Computed values

amorphous In-Ga-Zn oxide (In:Ga:Zn = 1:2:1), In atom (neighbours O at 2.05, 2.09, 2.21, 2.23 and 2.35 Å; nearest metal Ga at 2.97 Å; 5.24 Å from the defect) at an O vacancy holding one H (charge 0; as H on metal; the missing O was bonded to 1 In, 2 Ga and 1 Zn; nearest metals Ga at 1.7 Å, In at 1.8 Å, Ga at 2.1 Å, Zn at 2.6 Å and Zn at 3.6 Å)
functional: HSE06 on r2SCAN geometries
remark: a learned potential made the glass; this form is never the stable one in HSE06
local s spin magnetization inside the PAW sphere: 0.005 electrons
α minus β p-electron population in the atom's PAW sphere: 0.003 electrons
l = 2 spin population in the atom's PAW augmentation sphere: 0.000 electrons

amorphous phase of In-Ga-Zn-O with 1:3:2 cation stoichiometry, H atom (neighbours Ga at 1.55 Å (which has 3 O); nearest O at 2.58 and 2.84 Å) at an O vacancy holding one H (charge 0; as H on metal; the missing O was bonded to 3 Ga; nearest metals Ga at 1.7 Å, Ga at 2.0 Å, Ga at 2.1 Å, Ga at 3.4 Å and Ga at 3.6 Å)
functional: r2SCAN meta-GGA
remark: a learned potential made the glass; this form is never the stable one in HSE06
local s spin magnetization inside the PAW sphere: 0.017 electrons

underdense amorphous InGaZnO₄ of density 5.53 g/cm³, Zn atom (neighbours O at 1.96, 1.98, 2.01 and 2.02 Å; H at 1.73 Å; nearest metal Zn at 2.81 Å; 1.73 Å from the defect) at interstitial H (charge 0; as H on metal; nearest metals Zn at 1.7 Å, Zn at 1.8 Å, Ga at 2.6 Å, Ga at 3.3 Å and Zn at 3.3 Å)
functional: r2SCAN meta-GGA
remark: a learned potential made the glass; this form is never the stable one in HSE06
local s spin magnetization inside the PAW sphere: -0.014 electrons
α minus β p-electron population in the atom's PAW sphere: -0.008 electrons
l = 2 spin population in the atom's PAW augmentation sphere: 0.098 electrons

amorphous phase of In-Ga-Zn-O with 1:1:2 cation stoichiometry, O atom (neighbours Ga at 1.85 Å (which has 4 O), Zn at 2.05 Å (4 O), Zn at 2.07 Å (5 O), In at 2.23 Å (6 O); 2.41 Å from the defect) at interstitial H (charge 0; as H on metal; nearest metals Zn at 1.7 Å, Ga at 2.0 Å, Zn at 2.3 Å, Ga at 2.5 Å and Ga at 3.4 Å)
functional: LAK on r2SCAN geometries
remark: a learned potential made the glass; the structure isn't a minimum in HSE06; this form is never the stable one in HSE06
local s spin magnetization inside the PAW sphere: 0.004 electrons
α minus β p-electron population in the atom's PAW sphere: 0.085 electrons

amorphous phase of In-Ga-Zn-O with 3:1:1 cation stoichiometry, Ga atom (neighbours O at 1.83, 1.84 and 1.88 Å; nearest metal Ga at 3.16 Å; 1.89 Å from the defect) with the most spin in its sphere at an O vacancy (charge +1; the missing O was bonded to 2 In, 1 Ga and 1 Zn; nearest metals Ga at 1.9 Å, In at 2.4 Å, In at 2.5 Å, Zn at 2.5 Å and In at 3.6 Å)
functional: r2SCAN meta-GGA
remark: a learned potential made the glass; it may ionize in a larger cell; this form is never the stable one in HSE06
local s spin magnetization inside the PAW sphere: 0.076 electrons
α minus β p-electron population in the atom's PAW sphere: 0.071 electrons
l = 2 spin population in the atom's PAW augmentation sphere: 0.007 electrons

amorphous In-Zn-O with In:Zn = 1:2, O atom (neighbours Zn at 1.90 Å (which has 4 O), Zn at 2.06 Å (4 O), In at 2.23 Å (6 O), Zn at 2.26 Å (4 O); H at 2.28 Å; 2.28 Å from the defect) with the most spin in its sphere at interstitial H (charge 0; as H on metal; nearest metals Zn at 1.7 Å, Zn at 1.8 Å, In at 2.8 Å, Zn at 2.9 Å and Zn at 3.3 Å)
functional: HSE06 on r2SCAN geometries
remark: a learned potential made the glass; the structure isn't a minimum in HSE06; this form is never the stable one in HSE06
local s spin magnetization inside the PAW sphere: 0.009 electrons
α minus β p-electron population in the atom's PAW sphere: 0.282 electrons

amorphous In-Ga-O with In:Ga = 1:2, In atom (neighbours O at 2.12, 2.16, 2.17, 2.20, 2.21 and 2.23 Å; nearest metal Ga at 2.91 Å; 4.23 Å from the defect) at an O vacancy (charge +1; the missing O was bonded to 1 In and 2 Ga; nearest metals Ga at 1.8 Å, Ga at 2.0 Å, In at 2.3 Å, In at 3.3 Å and Ga at 3.5 Å)
functional: HSE06 on r2SCAN geometries
remark: a learned potential made the glass; it may ionize in a larger cell; this form is never the stable one in HSE06
local s spin magnetization inside the PAW sphere: 0.005 electrons
α minus β p-electron population in the atom's PAW sphere: 0.001 electrons
l = 2 spin population in the atom's PAW augmentation sphere: 0.001 electrons

amorphous-phase Ga₂O₃, O atom (neighbours Ga at 1.83 Å (which has 4 O), Ga at 2.05 Å (6 O), Ga at 2.08 Å (4 O), Ga at 2.14 Å (5 O); 2.99 Å from the defect) at an O vacancy (charge +1; the missing O was bonded to 3 Ga; nearest metals Ga at 1.9 Å, Ga at 2.3 Å, Ga at 2.9 Å, Ga at 3.2 Å and Ga at 3.5 Å)
functional: LAK on r2SCAN geometries
remark: a learned potential made the glass; this form is never the stable one in HSE06
local s spin magnetization inside the PAW sphere: 0.007 electrons
α minus β p-electron population in the atom's PAW sphere: 0.048 electrons

amorphous phase of In-Ga-Zn-O with 2:1:1 cation stoichiometry, H atom (neighbours Zn at 1.67 Å (which has 3 O), In at 1.83 Å (4 O); nearest O at 2.32 and 2.72 Å) at an O vacancy holding one H (charge 0; as H on metal; the missing O was bonded to 3 In and 1 Zn; nearest metals Ga at 1.7 Å, In at 1.8 Å, In at 2.3 Å, Zn at 2.9 Å and In at 3.6 Å)
functional: r2SCAN meta-GGA
remark: a learned potential made the glass; this form is never the stable one in HSE06
local s spin magnetization inside the PAW sphere: 0.003 electrons

amorphous phase of In-Ga-Zn-O with 2:1:2 cation stoichiometry, O atom (neighbours Zn at 1.95 Å (which has 4 O), In at 2.07 Å (6 O), In at 2.12 Å (5 O); 2.42 Å from the defect) at an O vacancy holding two H (charge +1; as two H on metals; the missing O was bonded to 3 In and 1 Zn; nearest metals In at 2.0 Å, Zn at 2.1 Å, In at 2.3 Å, In at 2.5 Å and Zn at 3.6 Å)
functional: LAK on r2SCAN geometries
remark: a learned potential made the glass; the structure isn't a minimum in HSE06; this form is never the stable one in HSE06
local s spin magnetization inside the PAW sphere: 0.004 electrons
α minus β p-electron population in the atom's PAW sphere: 0.119 electrons

amorphous phase of In-Ga-Zn-O with 5:1:6 cation stoichiometry, In atom (neighbours O at 2.09, 2.14, 2.16, 2.22 and 2.24 Å; nearest metal In at 3.30 Å; 4.43 Å from the defect) at an O vacancy (charge +1; the missing O was bonded to 1 In, 1 Ga and 1 Zn; nearest metals Zn at 1.7 Å, Ga at 1.9 Å, In at 2.7 Å, Zn at 3.3 Å and Zn at 3.3 Å)
functional: LAK on r2SCAN geometries
remark: a learned potential made the glass; it may ionize in a larger cell; this form is never the stable one in HSE06
local s spin magnetization inside the PAW sphere: 0.003 electrons
α minus β p-electron population in the atom's PAW sphere: 0.001 electrons
l = 2 spin population in the atom's PAW augmentation sphere: 0.000 electrons

amorphous In-Zn oxide (In:Zn = 1:3), Zn atom (neighbours O at 1.96, 1.96, 2.04 and 2.10 Å; H at 1.73 Å; nearest metal Zn at 2.85 Å; 1.73 Å from the defect) at interstitial H (charge 0; as H on metal; nearest metals Zn at 1.7 Å, Zn at 2.1 Å, Zn at 2.8 Å, Zn at 3.0 Å and Zn at 3.1 Å)
functional: HSE06 on r2SCAN geometries
remark: a learned potential made the glass; the structure isn't a minimum in HSE06; this form is never the stable one in HSE06
local s spin magnetization inside the PAW sphere: -0.005 electrons
α minus β p-electron population in the atom's PAW sphere: 0.022 electrons
l = 2 spin population in the atom's PAW augmentation sphere: 0.071 electrons